First-principles data

According to r²SCAN+rVV10, NH2 adsorbed on bare RuAl(110) (coverage 1.00 per nm², intact) has a minimum N-Ru distance between adsorbate N and surface Ru of 2.09 Å and a largest N-H bond length change upon adsorption of -0.011 Å.
According to vdW-DF2, HNMe2 adsorbed on Ru(0001), with a quarter layer of O in hcp hollows (2×2) (non-dissociative adsorption, θ = 0.99 nm⁻²) has a minimum N-Ru distance between adsorbate N and surface Ru of 2.43 Å.